r2SCAN gives an O atom (bonded to 3 Ga; 3.46 Å from the defect) at an O vacancy holding one H (charge +1; as H on metal; the missing O was bonded to 2 Ga and 1 Zn; nearest metals Ga at 1.7 Å, Ga at 2.2 Å, Zn at 2.7 Å, Ga at 2.9 Å and Ga at 3.5 Å) in amorphous In-Ga-Zn oxide (In:Ga:Zn = 1:4:1) (remark: such values missed their lab check; a learned potential made the glass) a quadrupole coupling C_Q of ¹⁷O of 6.07 MHz and a field-gradient asymmetry η of 0.29.

LAK on r²SCAN geometries predicts that an O atom (bonded to 2 In and 2 Ga at 1.89 to 2.29 Å) in a-InGaO (In:Ga = 1:5) (quenched, defect-free, sample ID 6) (remark: such values missed their lab check; a learned potential made the glass) has a quadrupole coupling C_Q of ¹⁷O of -1.97 MHz.

LAK on r²SCAN geometries predicts that an O atom (bonded to 3 Ga; 2.05 Å from the defect) at interstitial H (charge +1; as a hydroxyl; nearest metals Ga at 2.3 Å, Ga at 2.4 Å, Ga at 2.7 Å, Ga at 2.9 Å and Ga at 3.1 Å) in a-GaZnO (Ga:Zn = 5:1) (remark: such values missed their lab check; a learned potential made the glass) has a quadrupole coupling C_Q of ¹⁷O of 4.37 MHz.

LAK on r²SCAN geometries gives an O atom (bonded to 2 In and 1 Zn; to 3 In and 1 Zn without the defect; 2.40 Å from the defect) at interstitial H (charge -1; as a hydroxyl; nearest metals In at 2.3 Å, Zn at 2.5 Å, In at 2.5 Å, In at 2.7 Å and Zn at 3.0 Å) in amorphous InGaZnO_x (In/Ga/Zn molar ratio 5/1/3) (remark: such values missed their lab check; a learned potential made the glass; metals trap two of the electrons, and in HSE06 such forms are almost never as stable as charge +1; includes a lasting rearrangement of the glass) a quadrupole coupling C_Q of ¹⁷O of 4.31 MHz.